Calculated properties

Task: estimate the r²SCAN+rVV10 result for P63/mmc InSe(0001) on P212121 BaSiO3(001).
Answer: interfacial work of separation 0.280 J/m2, shortest nearest-neighbor distance across the interface 3.20 Å and dipole-induced potential shift at the interface 0.439 eV

Q: What does r²SCAN+rVV10 with HSE06 band edges give for PbSe(100)/SnO₂(100), lattice match 2?
A: The Ev(PbSe) - Ev(SnO₂) is 3.67 eV and the Ec(PbSe) - Ec(SnO₂) is 1.13 eV.

Task: estimate the r²SCAN+rVV10 result for Cu₂SnTe₃(101) deposited on tetragonal HfO₂(101) (remark: this method failed a lab check: work of separation).
Answer: interfacial work of separation 0.657 J/m2

Task: estimate the r²SCAN+rVV10 result for P63/mmc Ti2AlN(0001) on Fd-3m ZnRh2O4(111).
Answer: shortest nearest-neighbor distance across the interface 2.02 Å and dipole-induced potential shift at the interface 1.58 eV

Task: estimate the r²SCAN+rVV10 result for PtGe(001) deposited on WO₃(001).
Answer: shortest nearest-neighbor distance across the interface 1.81 Å and dipole-induced potential shift at the interface -1.58 eV

Q: What does r²SCAN+rVV10 give for monolayer α-In2Se3 (octahedral In down) on Pt(111) (remark: the sheet didn't stay whole)?
A: The rigid work of separation is 1.66 J/m2, the vertical separation dz at the interface is 2.40 Å, the work function Φ of the contact is 5.85 eV and the E_vac(with sheet) − E_vac(without sheet) is -1.72 eV.

Q: What does r²SCAN+rVV10 with HSE06 band edges give for a vertical Mg(OH)₂/GaGeTe heterostructure of monolayers (remark: this method failed a lab check: barrier for holes)?
A: The Ev(GaGeTe) - Ev(Mg(OH)₂) is 0.390 eV.

Q: What does r²SCAN+rVV10 give for Fm-3m VH2(110) on I-42d ZnGeAs2(101) (remark: this method failed a lab check: work of separation)?
A: The interfacial work of separation is 1.18 J/m2.

Task: estimate the r²SCAN+rVV10 result for LaRh₂(110) deposited on CdTe(110) (remark: this method failed a lab check: work of separation).
Answer: interfacial work of separation 1.77 J/m2

Q: What does r²SCAN+rVV10 give for LaRbS₂ (space group R3̄m, rhombohedral)?
A: The elastic shear modulus is 24 GPa and the tensile modulus is 61 GPa.

Q: What does DFT (r2SCAN) give for SnIn₂ZnO₆ (space group Ibca, orthorhombic) (partner: Ag(001))?
A: The r²SCAN adhesion energy per unit area on silver (001) is 0.76 J/m2, the wetting ratio Wad/2γ with Ag(001) (r²SCAN) is 0.38 and the interface energy γ_int with the (001) face of silver from r²SCAN is 1.25 J/m2.

Task: estimate the r²SCAN+rVV10 with HSE06 band edges result for a vertical SbI₃/HfS₂ heterostructure of monolayers (remark: this method failed a lab check: barrier for holes).
Answer: Ev(HfS₂) - Ev(SbI₃) -0.413 eV